[r²SCAN+rVV10] a rearranged form of bare monoclinic ZrO2(001), after adsorbing 16.8 HF per nm², 1.07 nm² cell (remark: a rebuilt layer, which a real surface needn't reach; from a provisional projection): ⟨ICOHP⟩ of intact O–Zr back bonds before modification (lifted surface O bearing 2 added H) = -6.34 eV, average ICOHP of the intact O–Zr back bonds after modification for a lifted surface O atom bonded to 2 added H = -3.19 eV